Simulation summary

* FeCoPt₂ (space group P4/mmm, tetragonal): PBEsol volume 13.2 Å³ per atom
* HfAu₄ (space group I4/m, tetragonal), uniaxial strain ∥ [001]: +1%: LDA volume 17.0 Å³ per atom